Computed values

Crystal & Space group & Case & Functional & Remark & Result \\
\hline
HgP2 & Pna2_1, orthorhombic & under uniaxial strain of -0.75% in the [001] direction & HSE06 & - & computed VBM–CBM gap 1.93 eV \\
MnNi2 & Fd-3m, cubic & - & PBEsol & not the ground state & elastic constant C44 107.5 GPa; maximum site-projected spin moment 3.654 μB; isotropic Poisson ratio (VRH) 0.280; longitudinal wave velocity of the polycrystalline aggregate 6.068 km/s; polycrystalline shear wave velocity 3.353 km/s; θD from elastic constants 490.5 K \\
TaTi3C2N2 & I4/mmm & - & mBEEF & - & density of states N(E) averaged over approximately EF ± 0.2 eV 0.336 states/eV per atom \\
WAlO4 & C2/m, monoclinic & sheared by +1.5% between the [100] and [010] axes & r2SCAN & - & ΔE vs. the undeformed cell 1.082 meV per atom; shearing stress 2.327 GPa \\
In2SnPb & I-4m2, tetragonal & under uniaxial strain of -2% in the [010] direction & r2SCAN+rVV10 & doubtful & mean carrier speed at the Fermi energy 10.17 10⁵ m/s \\
InWO4 & Cmmm & - & PBEsol & - & mean atomic volume 12.1 Å3/atom \\
YPt2Pd & P4/mmm, tetragonal & - & AM05 & - & mean atomic volume 16.7 Å3/atom \\
CaO & - & - & r2SCAN & - & frequency of the highest optical mode at Γ in the computed cell 397.9 cm-1 \\
Sc2ZnSnO6 & R3 & - & r2SCAN & - & electron band mass 0.45 m₀ \\
CuAlTe2 & R3m, rhombohedral & - & HSE06 & - & mean atomic volume 27.8 Å3/atom \\
Na2H2ClF3 & Pm & - & G0W0+BSE & - & exciton binding energy (lowest direct state) 1.509 eV; photon energy of the first optically allowed exciton resonance 7.510 eV; refractive index at λ = 589 nm from the Bethe–Salpeter equation 1.414 \\
CaNiAgSi2 & I-4m2, tetragonal & - & MS-B86bl & - & mean atomic volume 17.2 Å3/atom \\